We ran DFT-PBEsol on the band of the Hf-O stretch of OH bonded to Al and Hf (mixed with the Al-O stretch of OH bonded to Al and Hf; one mode per cell) at the reacting site after the step Hf-O-H* + AlMe3 → Hf-O-AlMe2* + CH4 (earlier: HfCl4 binds at O-H and loses Cl as HCl, then H2O replaces the grafted group's Cl with OH, releasing HCl (three times)) on α-cristobalite SiO2(101) slab bearing 4.9 single silanols (≡Si-OH) per square nanometer of surface (computational cell 1.6 nm² in area) (remark: not checked against measurements; the product may have lower forms; rough, from few k-points) and found that its infrared intensity (per cell, summed over both in-plane directions) is 130 km/mol.
We ran DFT-PBEsol on the band of the skeletal bend at Si bonded to C, two O and Si (mixed with the motion of the slab's own bonds; the 3rd highest in wavenumber of 3 such; one mode per cell) at the reacting site after the step Si-H* + SiPh(OMe)3 → Si-SiPh(OMe)2* + MeOH on Si(100)-(2×1) with the dangling bond of each dimer atom saturated by H (computational cell 1.2 nm² in area) (remark: not checked against measurements; the product may have lower forms; less sure, as it couples to atoms that were held; rough, from few k-points) and found that its infrared intensity (per cell, summed over both in-plane directions) is 7.3 km/mol.